DFT results

## monoclinic zirconium oxide (P2₁/c), Zr-site vanadium, defect charge -2, electron spin 3/2, point symmetry ~C1
DD-PBE0 on HSE06 geometries results
total spin-up minus spin-down population of the O atoms: 0.25 electrons
total spin-up minus spin-down population of the V atoms: 2.67 electrons
total spin-up minus spin-down population of the Zr atoms: 0.08 electrons